ordered Si$_{0.5}$Ge$_{0.5}$O$_{2}$ [Cmmm, No. 65], (010) facet, 15.5-Å-thick slab | HSE06@PBE | theoretical band gap 3.84 eV
ordered Sn$_{0.25}$Ge$_{0.375}$Si$_{0.375}$ [Pm, No. 6], neutral $\mathrm{V_{Ge}}$ center (next to 2 Ge and 2 Si), simulation box of 32 atoms | PBE | theoretical gap between filled and empty levels 0.000 eV
Au$_{9}$HgSn$_{2}$ [C2, No. 5], (100) facet, 13.2-Å-thick slab | RPBE+D3 | work function 4.41 eV
CoNiB$_{2}$ [Amm2, No. 38], (010) facet, 5.7-Å-thick slab | PBEsol | mean distance to the nearest neighbour 1.903 Å | distance between the film's outermost nuclei 4.176 Å | shortest distance between two atoms 1.747 Å
ZrWC$_{2}$ [P$\bar{6}$m2, No. 187], (11$\bar{2}$0) facet, 9.3-Å-thick slab | r²SCAN+SOC (remark: doubtful: it includes the strain energy of another functional's geometry) | surface energy 3.38 J/m2
MoRu [P$\bar{6}$m2, No. 187], $\mathrm{Cr_{Mo}}$ center, 1 out of 18 | r²SCAN+rVV10 | substitution energy 0.45 eV
Sr$_{2}$MgWO$_{6}$ (strontium magnesium tungstate) [I4/m, No. 87], (100) facet, 5.5-Å-thick slab | r²SCAN | electron affinity 1.94 eV
RuGeS [Pmn2$_{1}$, No. 31], (100) facet, 7.4-Å-thick slab | PBE0@PBE | electron affinity 4.43 eV